1. amorphous gallium zinc oxide with an atomic Ga:Zn ratio of 1:1, O atom (bonded to 3 Ga; 2.60 Å from the defect) at an O vacancy holding two H (charge +2; as one H on metal and a hydroxyl; the missing O was bonded to 2 Ga and 1 Zn; nearest metals Ga at 1.7 Å, Ga at 1.9 Å, Zn at 2.3 Å, Zn at 2.7 Å and Ga at 3.4 Å): r2SCAN (remark: not checked against measurements; a learned potential made the glass; without the cell's charged background, about 0.2 eV higher per unit of positive charge; with the core hole its sign may differ) initial-state chemical shift of the O 1s binding energy from its mean in the defect-free film 0.36 eV, O 1s binding energy shift in the initial-state approximation, relative to the same atom without the defect 0.08 eV
2. amorphous indium gallium oxide with an atomic In:Ga ratio of 3:1, O atom (bonded to 4 In; 2.90 Å from the defect) at an O vacancy holding two H (charge +2; as one H on metal and a hydroxyl; the missing O was bonded to 4 In; nearest metals In at 2.2 Å, In at 2.2 Å, In at 2.2 Å, In at 2.7 Å and In at 3.8 Å): r2SCAN (remark: not checked against measurements; a learned potential made the glass; without the cell's charged background, about 0.2 eV higher per unit of positive charge; with the core hole its sign may differ) initial-state chemical shift of the O 1s binding energy from its mean in the defect-free film 0.43 eV, O 1s binding energy shift in the initial-state approximation, relative to the same atom without the defect 0.14 eV
3. amorphous phase of In-Ga-Zn-O with 1:2:1 cation stoichiometry, O atom (bonded to 2 In and 2 Ga; 3.89 Å from the defect) at interstitial H (charge +1; as a hydroxyl; nearest metals Zn at 2.3 Å, In at 2.4 Å, Ga at 2.6 Å, In at 2.6 Å and Ga at 2.8 Å): r2SCAN (remark: not checked against measurements; a learned potential made the glass; without the cell's charged background, about 0.2 eV higher per unit of positive charge; with the core hole its sign may differ) initial-state chemical shift of the O 1s binding energy from its mean in the defect-free film 0.07 eV, O 1s binding energy shift in the initial-state approximation, relative to the same atom without the defect -0.09 eV
4. amorphous phase of In-Ga-Zn-O with 1:1:4 cation stoichiometry, O atom (bonded to 1 Ga and 2 Zn; to 1 Ga and 3 Zn without the defect; 3.51 Å from the defect) at an O vacancy with one H 4.2 Å away (charge -1; as H on metal; the missing O was bonded to 4 Zn; the metals nearest to the vacant site are Zn at 1.5 Å, Zn at 1.7 Å, In at 2.1 Å, Zn at 2.7 Å and Zn at 3.3 Å): r2SCAN (remark: not checked against measurements; a learned potential made the glass; it may ionize in a larger cell; metals trap two of the electrons, and in HSE06 such forms are almost never as stable as charge +1; without the cell's charged background, about 0.2 eV higher per unit of positive charge; with the core hole its sign may differ) initial-state chemical shift of the O 1s binding energy from its mean in the defect-free film 0.14 eV, O 1s binding energy shift in the initial-state approximation, relative to the same atom without the defect -0.67 eV
5. amorphous In-Ga-Zn oxide (In:Ga:Zn = 4:1:1), O atom (bonded to 2 In and 2 Zn; to 2 In and 1 Zn without the defect; 3.65 Å from the defect) at an O vacancy with one H 3.7 Å away (charge -1; as H on metal; the missing O was bonded to 4 In; the metals nearest to the vacant site are Ga at 1.7 Å, In at 1.7 Å, In at 1.8 Å, In at 3.2 Å and Zn at 3.6 Å): r2SCAN (remark: not checked against measurements; a learned potential made the glass; it may ionize in a larger cell; metals trap two of the electrons, and in HSE06 such forms are almost never as stable as charge +1; without the cell's charged background, about 0.2 eV higher per unit of positive charge; with the core hole its sign may differ) initial-state chemical shift of the O 1s binding energy from its mean in the defect-free film -0.01 eV, O 1s binding energy shift in the initial-state approximation, relative to the same atom without the defect 0.31 eV
6. amorphous In-Ga-Zn oxide (In:Ga:Zn = 2:1:1), O atom (bonded to 1 In and 2 Ga; 2.88 Å from the defect) at an O vacancy holding one H (charge -1; as H on metal; the missing O was bonded to 1 In, 1 Ga and 1 Zn; nearest metals Ga at 1.5 Å, In at 1.8 Å, Zn at 2.1 Å, In at 3.6 Å and In at 3.6 Å): r2SCAN (remark: not checked against measurements; a learned potential made the glass; it may ionize in a larger cell; metals trap two of the electrons, and in HSE06 such forms are almost never as stable as charge +1; without the cell's charged background, about 0.2 eV higher per unit of positive charge; with the core hole its sign may differ) initial-state chemical shift of the O 1s binding energy from its mean in the defect-free film 0.08 eV, O 1s binding energy shift in the initial-state approximation, relative to the same atom without the defect -0.22 eV
7. amorphous phase of In-Ga-Zn-O with 2:1:2 cation stoichiometry, O atom (bonded to 1 In, 1 Ga and 1 Zn; 2.97 Å from the defect) at an O vacancy holding one H (charge +1; as H on metal; the missing O was bonded to 1 In, 1 Ga and 1 Zn; nearest metals Ga at 1.7 Å, In at 2.3 Å, Zn at 2.4 Å, In at 3.3 Å and Zn at 3.3 Å): r2SCAN (remark: not checked against measurements; a learned potential made the glass; without the cell's charged background, about 0.2 eV higher per unit of positive charge; with the core hole its sign may differ) initial-state chemical shift of the O 1s binding energy from its mean in the defect-free film -0.45 eV, O 1s binding energy shift in the initial-state approximation, relative to the same atom without the defect -0.24 eV
8. amorphous Ga-Zn oxide (Ga:Zn = 2:1), O atom (bonded to 3 Ga; 2.85 Å from the defect) at an O vacancy (charge 0; the missing O was bonded to 2 Ga and 1 Zn; nearest metals Ga at 1.4 Å, Ga at 1.7 Å, Zn at 2.3 Å, Ga at 3.1 Å and Ga at 3.1 Å): r2SCAN (remark: not checked against measurements; a learned potential made the glass; with the core hole its sign may differ) initial-state chemical shift of the O 1s binding energy from its mean in the defect-free film 0.45 eV, O 1s binding energy shift in the initial-state approximation, relative to the same atom without the defect -0.03 eV